DFT results

Within HSE06 ΔSCF on r²SCAN+rVV10 geometries, a surface Ti atom (bonded to 5 O, and to N of the adsorbate; 0.6 Å below the adsorbate-free surface's top heavy atom; one of 3 alike) beside the adsorbed product of the step Ta(NMe2)5 → Ta(NMe2)4* + NMe2* on bare TiO2 anatase (101) surface (θ = 0.86 nm⁻²) (remark: its lab check passed, but had no case like this; its calibration, in a metal, may not carry over; the product may have lower forms; less sure, as electrons probably drifted into a level that the hole pulls down; less sure for a transition metal in a compound) is found to have a Ti 2p3/2 binding energy (referenced to the vacuum level of the adsorbate-free surface, calibrated to one measured line) of 463.37 eV.